Simulation summary

* CsCl-type CsBr: HSE06@PBE calculated band gap 5.53 eV [experiment: band gap 7.3 eV]